Ag$_{2}$HgSnS$_{2}$Te$_{2}$ in C2, S-site Bi, sublattice concentration 1/8
functional: r2SCAN+D3(BJ)
remark: doubtful: it includes the strain energy of another functional's geometry
substitution energy: 1.5 eV

1T-titanium disulfide, S-site F, sublattice concentration 1/18
functional: rVV10
substitution energy: -2.5 eV

rhombohedral CaC$_{6}$, Ca-site La, sublattice concentration 1/8
functional: hybrid DFT (HSE06)
remark: doubtful
substitution energy: -0.6 eV

LuScTa$_{2}$O$_{8}$ in P2, Ta-site Mo (site 2 of 2), sublattice concentration 1/4
functional: DFT (LDA)
remark: doubtful: it includes the strain energy of another functional's geometry
substitution energy: 3.9 eV

Ti$_{2}$Mo$_{2}$Ru in I4/mmm, Ti-site Sc, sublattice concentration 1/10
functional: r2SCAN+D3(BJ)-ATM
substitution energy: 0.7 eV

fct CoPt, Co-site Hf, sublattice concentration 1/16
functional: PET-OMat-S (machine-learned potential)
substitution energy: -2.4 eV

tin disulfide in C2/m, S-site P, sublattice concentration 1/24
functional: rVV10
substitution energy: 1.7 eV

Zr2Ag3 in I4/mmm, Sc substituting for Zr, 1 in 10
functional: r2SCAN+D3(BJ)
substitution energy: -0.2 eV

lead diselenide in I4/mcm, Se-site P, sublattice concentration 1/16
functional: PET-OMAD-S (machine-learned potential)
substitution energy: 0.8 eV

Sn$_{3}$Si$_{4}$C$_{3}$ in P1, C-site Ge (site 3 of 3), sublattice concentration 1/9
functional: r2SCAN+SOC
remark: doubtful: it includes the strain energy of another functional's geometry
substitution energy: -0.3 eV

ordered Ba$_{0.5}$Ca$_{0.5}$Au in P4/mmm, Ca-site Sr, sublattice concentration 1/8
functional: DFT (r2SCAN)
substitution energy: 0.1 eV

Sc$_{7}$CBr$_{12}$ in R3, Br-site Cl (site 3 of 4), sublattice concentration 1/24
functional: DFT (PBEsol)
substitution energy: -0.4 eV

Hf$_{3}$SnS$_{8}$ in P2/m, Hf-site vanadium (site 1 of 2), sublattice concentration 1/6
functional: SevenNet-0+D3(BJ) (machine-learned potential)
substitution energy: 2.5 eV

MnP-type palladium monosilicide in Pnma, Pd-site Pt, sublattice concentration 1/16
functional: SevenNet-0 (machine-learned potential)
remark: doubtful: it relaxed to a cell whose proportions differ from the given one's by over 8%
substitution energy: -0.2 eV

Ag$_{3}$PSe$_{4}$ in Pmn2$_{1}$, Ag-site Sb (site 1 of 2), sublattice concentration 1/12
functional: PET-OMat-S (machine-learned potential)
substitution energy: 0.5 eV

PdBiSe in P2$_{1}$3, Pd-site Pt, sublattice concentration 1/8
functional: hybrid DFT (HSE06)
substitution energy: 0.0 eV

CsCl-type RhIn in Pm-3m, Sb substituting for In, 1 in 16
functional: PET-OMat-S (machine-learned potential)
substitution energy: 0.7 eV

AgGaTe2 in R3m, Sb substituting for Te (next to 1 Ag and 3 Ga), 1 in 14
functional: DFT (PBEsol)
substitution energy: 0.1 eV

Cu$_{3}$AsS$_{2}$Se$_{2}$ in Fmm2, As-site W, sublattice concentration 1/4
functional: DFT (PBEsol)
substitution energy: -0.3 eV

GaPSe4 in P-42c, Sb substituting for Se, 1 in 32
functional: DFT (LDA)
remark: doubtful: it includes the strain energy of another functional's geometry
substitution energy: 1.3 eV

bixbyite indium(III) oxide, In-site Ge (site 1 of 2), sublattice concentration 1/16
functional: DFT (PBEsol)
remark: doubtful
substitution energy: 0.3 eV

YSc2Al in P4mm, Sn substituting for Al, 1 in 8
functional: hybrid DFT (HSE06)
substitution energy: -0.4 eV

PtTe in R-3m, Be substituting for Pt, 1 in 14
functional: optB88-vdW
remark: doubtful: it includes the strain energy of another functional's geometry
substitution energy: 1.1 eV

HfZr$_{4}$Zn$_{3}$ in P4/mmm, Zr-site Lu (next to 4 Hf, 4 Zn and 4 Zr), sublattice concentration 1/16
functional: PET-OMat-S (machine-learned potential)
substitution energy: 0.2 eV